Computed values

[an estimate of Ce³⁺'s light (r2SCAN+U ΔSCF and a learned potential's force constants, scaled to measurement)] Rb3Ca2TaO6 in C2/m: estimated Ce³⁺ 5d–4f photoluminescence (PL) energy = 1.84 eV